First-principles data

A H interstitial in Ba$_{4}$O$_{3}$ (space group P$\bar{4}$3m, #215) (growth conditions most conducive to defect formation) was studied in r2SCAN+rVV10 with HSE06 band edges, where its ΔH$_{f}$ (E$_{F}$ = E$_{VBM}$ + E$_{g}$/2) equals 0.42 eV. Within HSE06, a native Cu interstitial in Cu$_{2}$SiTe$_{3}$ (space group Cc, #9) (remark: further charges may be stable) is found to have a transition level ε(+1/−1) measured from the VBM of 0.79 eV and a transition level ε(+1/−1) measured down from the CBM of 0.08 eV. Within HSE06 + spin-orbit coupling, an In$_{0.375}$Ga$_{0.625}$As$_{0.5}$Sb$_{0.5}$/In$_{0.375}$Ga$_{0.625}$Sb heterostructure, pseudomorphic on GaSb(110) is found to have a valence band step from the second layer to the first layer of -0.363 eV and a calculated band gap E$_{g}$ of the second layer of 0.378 eV. Within r2SCAN+rVV10, Li2Tl2PuSe4 (space group C2/m) is found to have a mean Li Bader volume of 3.6 Å³, a mean Tl Bader volume of 30.9 Å³, a mean Pu Bader volume of 20.0 Å³ and a mean Se Bader volume of 34.9 Å³. Within HSE06 + spin-orbit coupling, NbNiTe$_{5}$ (space group Cmcm, #63) is found to have a Seebeck coefficient along c at zero doping and T = 300 K of -10 μV/K, a Seebeck coefficient along c at zero doping and T = 600 K of -19 μV/K and a Seebeck coefficient along c at zero doping and T = 900 K of -30 μV/K. Within r2SCAN + spin-orbit coupling, Y$_{2}$Fe$_{3}$Ni (space group R$\bar{3}$m, #166) is found to have an orbital moment per Y atom (M ∥ c) of -0.006 μ_B, an orbital moment per Fe atom (M ∥ c) of 0.055 μ_B, an Y orbital moment for magnetization along the a axis of -0.009 μ_B and a Fe orbital moment for magnetization along the a axis of 0.054 μ_B. Ti$_{2}$AgIn$_{3}$ (space group P4/mmm, #123) was studied in r2SCAN, where its universal anisotropy factor A$_{U}$ equals 0.40. Ca4DyO(BO3)3 (space group Cm) (at 300 K) was studied in r2SCAN, where its percent of heat-carrying phonon scattering due to four-phonon processes equals 23 and its percentage contribution of tunneling to thermal conductivity equals 31. NiIr$_{2}$Pd (space group R$\bar{3}$m, #166) was studied in r2SCAN, where its Curie point temperature equals 110 K, its mean-field transition temperature T$_{MF}$ equals 151 K, its Weiss temperature equals 151 K and its magnon band width equals 275 meV. Sr3Ta4O12 (space group Im-3) was studied in r2SCAN, where its position of the reflectivity dip equals 570 nm and its dip reflectivity R$_{dip}$ equals 0.0 %. Within r2SCAN+rVV10 with HSE06 band edges, a GaGeTe/GeSe van der Waals heterostructure (remark: this method failed a lab check: barrier for holes) is found to have a valence band step from the top layer to the bottom layer of 0.377 eV. Within r2SCAN shifted to the HSE06 gap, Li$_{4}$SnOsO$_{6}$ (space group C2, #5) is found to have a refractive index along the a axis at 589 nm of 1.75, an index of refraction at 589 nm for light polarized perpendicular to the ab-plane of 1.89 and a refractive index along the b axis at 589 nm of 2.68. Within r2SCAN, Sr2ZrIrO6 (space group P2_1/c) is found to have a calculated E$_{g}$^SOC of 0.09 eV. A neutral Si vacancy in MnSiN$_{2}$ (space group Pna2$_{1}$, #33) (silicon-rich environment) was studied in r2SCAN, where its ΔE$_{f}$ without atomic relaxation equals 10.87 eV. Within r2SCAN + spin-orbit coupling, MnCuAu5 (space group P4/mmm) is found to have a Mn orbital moment for magnetization along the a axis of -0.001 μ_B and an orbital moment per Mn atom (M ∥ c) of -0.002 μ_B. Within r2SCAN, Sr$_{2}$CuRuO$_{6}$ (space group I4/m, #87) is found to have a mean atomic spin moment of ruthenium including its induced spin density of 2.05 μ_B. The 193Ir Mössbauer spectrum of LaMgIrIn3 (space group Pmma) was studied in r2SCAN, where its Ir quadrupole splitting equals 0.97 mm/s, its electric field gradient V$_{zz}$ at Ir equals 6.25 ×10²¹ V/m² and its asymmetry parameter η of the Ir EFG tensor equals 0.23. Within HSE06, a Te vacancy in Ag$_{2}$HgGeTe$_{3}$S (space group Cm, #8) (Wyckoff 4b, (x, y, z) = (0.38, 0.27, 0.28)) is found to have an acceptor ionization energy (0/−1) of 0.60 eV, a transition level ε(0/−1) measured down from the CBM of 0.15 eV, a transition level ε(−1/−2) measured from the VBM of 0.61 eV and a transition level ε(−1/−2) measured down from the CBM of 0.14 eV. Within HSE06 + spin-orbit coupling, Pd2As (space group Cmc21) is found to have a Seebeck coefficient along c at zero doping and T = 300 K of -7 μV/K, a Seebeck coefficient along c at zero doping and T = 600 K of -7 μV/K and a Seebeck coefficient along c at zero doping and T = 900 K of -3 μV/K. Within r2SCAN, Sc2IrSn (space group P4/mmm) is found to have an abs(C$_{Q}$) for Ir of 62.3 MHz and a max. NQR freq. (Ir) of 31.2 MHz. Co4Ir5 (space group Immm) was studied in r2SCAN, where its asymmetry parameter η of the Co EFG tensor equals 0.18. RaHg4 (space group I4/mmm) was studied in r2SCAN, where its electric field gradient V$_{zz}$ at Hg equals 13.0 ×10²¹ V/m², its asymmetry parameter η of the Hg EFG tensor equals 0.60, its abs(C$_{Q}$) for Hg equals 122 MHz and its max. NQR freq. (Hg) equals 64.6 MHz. Electrons in Ba3Ca2Si2N6 (space group C2/c) was studied in HSE06 + spin-orbit coupling, where its Seebeck coefficient at 900 K and a carrier concentration of 1e+21 cm⁻³ equals -68 μV/K. Sr2CaRuO6 (space group Fm-3m) was studied in HSE06, where its calculated energy gap equals 0.55 eV.